WCr4Ru (space group F-43m, No. 216)
functional: DFT-r2SCAN
states at the Fermi level per eV per atom of its element (W 5d): 0.76
states at the Fermi level per eV per atom of its element (Cr 3d): 0.74
states at the Fermi level per eV per atom of its element (Ru 4d): 1.00

Sc8Te (space group P-62m, No. 189)
functional: DFT-r2SCAN
volume: 24.4 Å³ per atom

Cs2Rb5O2Br3 (space group I4/mmm, No. 139)
functional: DFT-HSE06
calculated band gap: 1.95 eV

MnVO3 (space group Cmcm, No. 63)
functional: r2SCAN+U
electrons per atom (filled shells, Mn 3d): 5.1
band centre from the valence band top (filled shells, Mn 3d): -2.83 eV
electrons per atom (filled shells, V 3d): 3.0
band centre from the valence band top (filled shells, V 3d): -3.40 eV
electrons per atom (filled shells, O 2p): 5.0
band centre from the valence band top (filled shells, O 2p): -4.17 eV

Cs2NaPuF6 (space group Fm-3m)
functional: DFT-r2SCAN
magnetisation: 0.30 T

barium hexaboride (BaB6) (space group Pm-3m, No. 221)
functional: DFT-r2SCAN
states at the Fermi level: 0.010 per eV per atom

ScPt2 (space group C2/m, No. 12)
functional: DFT-r2SCAN
states at the Fermi level per eV per atom of its element (Sc 3d): 0.46
states at the Fermi level per eV per atom of its element (Pt 5d): 0.24

Tm5Mg24 (space group I-43m)
functional: DFT-r2SCAN
electrons per atom (filled shells, Tm 5d): 2.7
band centre from the Fermi level (filled shells, Tm 5d): -1.29 eV